Simulation summary

Formula & Symmetry & measured & Theory & Result \\
\hline
orthorhombic ZnHfN2 & Pna2_1, #33 & - & r2SCAN+rVV10 & electron DOS mass 0.49 m_0; valence-band DOS effective mass 6.91 m_0; closest approach in energy of the next band to the lowest conduction band in the vicinity of the CBM 0.33 eV; m*e along the lightest axis 0.46 m_0; heaviest principal electron mass 0.53 m_0; energy of the lowest opposite-spin conduction state above the conduction band minimum 0.00 eV \\
AgPtPS2 & P21/c & - & a calculation of effective masses (r2SCAN on HSE06's structure, without spin-orbit coupling) & electron DOS mass 1.56 m_0; valence-band DOS effective mass 2.89 m_0; avg. mh* 2.01 m_0; closest approach in energy of the next band to the lowest conduction band in the vicinity of the CBM 0.17 eV; m*e along the lightest axis 0.45 m_0; heaviest principal electron mass 1.09 m_0 \\
LN-type zinc tin trioxide & - & - & r2SCAN+rVV10 & electron DOS mass 0.23 m_0; valence-band DOS effective mass 7.21 m_0; closest approach in energy of the next band to the lowest conduction band in the vicinity of the CBM 4.38 eV; m*e along the lightest axis 0.23 m_0; heaviest principal electron mass 0.23 m_0; energy of the lowest opposite-spin conduction state above the conduction band minimum 0.00 eV \\
monoclinic LiTl3O2 & C2/m, #12 & - & r²SCAN & electron DOS mass 1.85 m_0; valence-band DOS effective mass 1.63 m_0; r2SCAN-calculated average mh* 1.00 m_0; closest approach in energy of the next band to the lowest conduction band in the vicinity of the CBM 0.38 eV; m*e along the lightest axis 0.30 m_0; heaviest principal electron mass 0.64 m_0 \\
tetragonal Ba3Hf2O7 & I4/mmm, #139 & - & r²SCAN & electron DOS mass 1.40 m_0; valence-band DOS effective mass 8.43 m_0; closest approach in energy of the next band to the lowest conduction band in the vicinity of the CBM 0.00 eV; m*e along the lightest axis 0.47 m_0; heaviest principal electron mass 3.69 m_0; energy of the lowest opposite-spin conduction state above the conduction band minimum 0.00 eV \\
CuZn2InSe4 & I-42m & - & r2SCAN+rVV10 & electron DOS mass 0.09 m_0; valence-band DOS effective mass 1.71 m_0; closest approach in energy of the next band to the lowest conduction band in the vicinity of the CBM 1.66 eV; m*e along the lightest axis 0.09 m_0; heaviest principal electron mass 0.11 m_0; energy of the lowest opposite-spin conduction state above the conduction band minimum 0.00 eV \\
orthorhombic ScInS3 & Cmc2_1, #36 & - & r2SCAN+rVV10, without spin-orbit coupling, at 300 K & electron DOS mass 2.23 m_0; valence-band DOS effective mass 0.96 m_0 \\
Sr2PbO4-type cadmium orthostannate & - & Cd2SnO4 (phase not stated): electron mass = 0.22 m_e (film, 2.8e+20 carriers per cm³, degenerate n-type, varies with carrier density) & r2SCAN+rVV10 & electron DOS mass 0.18 m_0; valence-band DOS effective mass 7.17 m_0; closest approach in energy of the next band to the lowest conduction band in the vicinity of the CBM 2.96 eV; m*e along the lightest axis 0.18 m_0; heaviest principal electron mass 0.20 m_0; energy of the lowest opposite-spin conduction state above the conduction band minimum 0.00 eV \\
tetragonal Sr3In2O6 & I4/mmm, #139 & - & a calculation of effective masses (r2SCAN on HSE06's structure, without spin-orbit coupling) & electron DOS mass 0.36 m_0; valence-band DOS effective mass 2.03 m_0; avg. mh* 0.94 m_0; closest approach in energy of the next band to the lowest conduction band in the vicinity of the CBM 1.92 eV; m*e along the lightest axis 0.29 m_0; heaviest principal electron mass 0.67 m_0 \\
monoclinic YBi15O24 & Pm, #6 & - & r²SCAN & electron DOS mass 0.36 m_0; valence-band DOS effective mass 4.26 m_0; closest approach in energy of the next band to the lowest conduction band in the vicinity of the CBM 0.49 eV; m*e along the lightest axis 0.33 m_0; heaviest principal electron mass 0.42 m_0; energy of the lowest opposite-spin conduction state above the conduction band minimum 0.00 eV \\
AcH3 & Fm-3m & - & r²SCAN & electron DOS mass 2.51 m_0; valence-band DOS effective mass 0.35 m_0; r2SCAN-calculated average mh* 0.35 m_0; closest approach in energy of the next band to the lowest conduction band in the vicinity of the CBM 0.00 eV; m*e along the lightest axis 0.53 m_0; heaviest principal electron mass 0.53 m_0 \\
rhombohedral PbSn(BO3)2 & R-3, #148 & - & r²SCAN & electron DOS mass 0.54 m_0; valence-band DOS effective mass 8.99 m_0; closest approach in energy of the next band to the lowest conduction band in the vicinity of the CBM 1.59 eV; m*e along the lightest axis 0.47 m_0; heaviest principal electron mass 0.81 m_0; energy of the lowest opposite-spin conduction state above the conduction band minimum 0.00 eV \\
BiSe2 & C2/m & - & r²SCAN & electron DOS mass 0.92 m_0; valence-band DOS effective mass 0.67 m_0; r2SCAN-calculated average mh* 0.29 m_0; closest approach in energy of the next band to the lowest conduction band in the vicinity of the CBM 0.19 eV; m*e along the lightest axis 0.22 m_0; heaviest principal electron mass 0.68 m_0 \\
rhombohedral Sr3WO6 (tristrontium tungstate) & R-3, #148 & - & r2SCAN+rVV10 & electron DOS mass 3.09 m_0; valence-band DOS effective mass 13.96 m_0; closest approach in energy of the next band to the lowest conduction band in the vicinity of the CBM 0.15 eV; m*e along the lightest axis 1.49 m_0; heaviest principal electron mass 1.71 m_0; energy of the lowest opposite-spin conduction state above the conduction band minimum 0.00 eV \\
TlAsO2 & Cc & - & r²SCAN & electron DOS mass 0.93 m_0; valence-band DOS effective mass 5.03 m_0; r2SCAN-calculated average mh* 2.72 m_0; closest approach in energy of the next band to the lowest conduction band in the vicinity of the CBM 0.80 eV; m*e along the lightest axis 0.43 m_0; heaviest principal electron mass 0.68 m_0 \\
SrAl4O7 & C2/c & - & a calculation of effective masses (r2SCAN on HSE06's structure, without spin-orbit coupling) & electron DOS mass 0.44 m_0; valence-band DOS effective mass 6.53 m_0; avg. mh* 2.05 m_0; closest approach in energy of the next band to the lowest conduction band in the vicinity of the CBM 2.40 eV; m*e along the lightest axis 0.42 m_0; heaviest principal electron mass 0.45 m_0 \\